Calculated properties

gaseous Te(NH2)(NEt2) (name: amido(diethylamido)tellurium) was studied in binary-encounter-Bethe (BEB) theory on Hartree-Fock orbitals with an ωB97M-V threshold (remark: not checked against measurements), where its total electron-impact ionization cross section at 50 eV equals 19.2 Å², its total electron-impact ionization cross section at 70 eV equals 20.1 Å², its total electron-impact ionization cross section at 100 eV equals 19.4 Å², its total electron-impact ionization cross section at 200 eV equals 15.2 Å², its total electron-impact ionization cross section at 500 eV equals 8.80 Å² and its total electron-impact ionization cross section at 1000 eV equals 5.31 Å².
Within binary-encounter-Bethe (BEB) theory on G0W0 levels//ωB97X-D3(BJ), gaseous IrCp(CO)2 (name: dicarbonyl(cyclopentadienyl)iridium) (remark: not checked against measurements) is found to have a total electron-impact ionization cross section at 50 eV of 22.9 Å², a total electron-impact ionization cross section at 70 eV of 24.4 Å², a total electron-impact ionization cross section at 100 eV of 24.0 Å², a total electron-impact ionization cross section at 200 eV of 19.4 Å², a total electron-impact ionization cross section at 500 eV of 11.6 Å² and a total electron-impact ionization cross section at 1000 eV of 7.09 Å².